Within HSE06, ordered Ta<sub>1.5</sub>Nb<sub>0.5</sub>Mo (P4/mmm) (remark: doubtful: it includes the strain energy of another functional's geometry) is found to have an energy of formation of -0.1 eV/atom. Within PBEsol, the (110) face of LaY<sub>4</sub>Al<sub>5</sub> (P4/mmm) (10.2 Å slab) is found to have a surface energy of 1.2 J/m2. ordered Ga<sub>0.25</sub>Al<sub>0.75</sub>P<sub>0.5</sub>Sb<sub>0.5</sub> (Cm) was studied in HSE06 (remark: doubtful: two programs disagree under PBEsol), where its mean electron mass equals 0.32 m_e. A neutral Al-site vacancy (next to 6 Al, 4 Ir and 4 Pt) in Ir<sub>2</sub>PtNiAl<sub>4</sub> (P4mm) (relative to the pure elements, supercell of 32 atoms) was studied in PBEsol, where its defect formation energy equals 2.1 eV. The (10-10) face of Mg<sub>3</sub>ZnAl<sub>3</sub>Ge<sub>2</sub> (P-62m) (11.7 Å slab) was studied in LDA, where its theoretical band gap equals 0.0 eV. Within r²SCAN, the (10-10) face of Nb<sub>2</sub>CuAl<sub>3</sub> (P6<sub>3</sub>/mmc) (8.8 Å slab) is found to have a mean distance to the nearest neighbour of 2.594 Å, a distance between the film's outermost nuclei of 7.767 Å and a shortest distance between two atoms of 2.433 Å. Within PET-OMat-S (machine-learned potential), the (100) face of ZrRhPdAl (I-4m2) (8.3 Å slab) is found to have a surface energy of 1.5 J/m2. Within MACE-MPA-0 (machine-learned potential), Y3RuNi2 (P4/mmm) is found to have an energy of formation of -0.4 eV/atom. A neutral S-site vacancy (next to 6 Sr) in Sr<sub>3</sub>Bi<sub>2</sub>S<sub>4</sub>Te<sub>2</sub> (R-3m) (relative to the pure elements, supercell of 33 atoms) was studied in rVV10, where its defect formation energy equals 5.1 eV. The (010) face of LaN<sub>2</sub> (C2/c) (8.2 Å slab) was studied in r²SCAN, where its surface energy equals 1.1 J/m2. PtNiGe<sub>2</sub> (P2<sub>1</sub>/m) was studied in HSE06, where its theoretical band gap equals 0.0 eV. Within rVV10, BiAs<sub>3</sub>S<sub>6</sub> (P2<sub>1</sub>/m) is found to have a theoretical smallest direct gap of 0.957 eV. Pt<sub>2</sub>Au (I4/mmm) was studied in vdW-DF-cx, where its density of states within about 0.2 eV of the Fermi level equals 1.303 states/eV per atom and its mean Fermi velocity equals 3.490 10⁵ m/s. S substituting for O in Rb2IrO2F4 (C2/m) (1 in 8) was studied in SevenNet-l3i5 (machine-learned potential), where its substitution energy equals 1.8 eV. The (010) face of ordered In<sub>0.5</sub>Ga<sub>0.5</sub>As<sub>0.5</sub>Sb<sub>0.5</sub> (Cm) (10.8 Å slab) was studied in r2SCAN+D3(BJ)-ATM, where its surface energy equals 0.6 J/m2. The (100) face of LaRhAsO (P4/nmm) (6.1 Å slab) was studied in r²SCAN, where its density of states within about 0.2 eV of the Fermi level equals 0.430 states/eV per atom. La<sub>2</sub>Ir<sub>4</sub>AlSn<sub>3</sub> (P-4m2) was studied in OFR2, where its density of states within about 0.4 eV of the Fermi level equals 0.615 states/eV per atom. Sr4RhAg2 (C2/m) was studied in r²SCAN, where its volume equals 34 Å³/atom. The (101) face of Hf<sub>3</sub>Mn<sub>2</sub>Fe (P4/mmm) (11.8 Å slab) was studied in vdW-DF2, where its density of states within about 0.2 eV of the Fermi level equals 0.840 states/eV per atom, its spin polarisation near the Fermi level equals -2.66 % and its largest spin moment on one atom equals 3.564 μB. Within r²SCAN, a neutral Ge antisite on the Ir site in SrMgIrGe<sub>2</sub> (I-4m2) (simulation box of 25 atoms) is found to have a density of states within about 0.4 eV of the Fermi level of 0.408 states/eV per atom. Within HSE06, Ba4Hf3TiO12 (Amm2) is found to have a theoretical widest gap near the Fermi level of 4.475 eV and a theoretical gap between filled and empty levels of 4.475 eV. Within MACE-MPA-0 (machine-learned potential), BaGeAs (P-6m2) is found to have an energy of formation of -0.7 eV/atom. Ag<sub>2</sub>Cu (Fmmm) was studied in r²SCAN, where its energy of formation equals 0.0 eV/atom. Substitutional Mg on the Zn site in Zr<sub>2</sub>AuZn (I4/mmm) (1 in every 8 substituted) was studied in HSE06, where its density of states within about 0.4 eV of the Fermi level equals 0.828 states/eV per atom. Within HSE06, neutral interstitial N in Ti<sub>2</sub>V<sub>2</sub>C<sub>3</sub>N (R-3m) (relative to the pure elements, supercell of 32 atoms) (remark: doubtful: it includes the strain energy of another functional's geometry) is found to have a defect formation energy of 3.7 eV. The (11-20) face of Mg<sub>4</sub>IrPtIn<sub>2</sub> (P-6m2) (9.2 Å slab) was studied in HSE06 (remark: doubtful: it includes the strain energy of another functional's geometry), where its surface energy equals 1.1 J/m2. Substitutional As on the Se site (3-fold site) in KCuZrSe<sub>3</sub> (Cmcm) (1 in every 18 substituted) was studied in LDA, where its theoretical gap between filled and empty levels equals 0.000 eV. A neutral Cu antisite on the P site in MgCuPI (Pmm2) (relative to the pure elements, supercell of 32 atoms) was studied in LDA (remark: doubtful: it includes the strain energy of another functional's geometry), where its defect formation energy equals 1.3 eV. Within vdW-DF2, BiSF (Pnma) is found to have a theoretical widest gap near the Fermi level of 1.895 eV and a theoretical gap between filled and empty levels of 1.895 eV. The (110) face of ordered MgS<sub>0.5</sub>Te<sub>0.5</sub> (I-42d) (6.4 Å slab) was studied in HSE06, where its electron affinity equals 2.9 eV. The (010) face of Nb<sub>2</sub>WRuO<sub>8</sub> (Cmmm) (3.4 Å slab) was studied in LDA (remark: doubtful: it includes the strain energy of another functional's geometry), where its surface energy equals 1.5 J/m2. The (010) surface of CdZn3Te4 (Cm) (10.9 Å film) was studied in r²SCAN, where its surface energy equals 0.3 J/m2.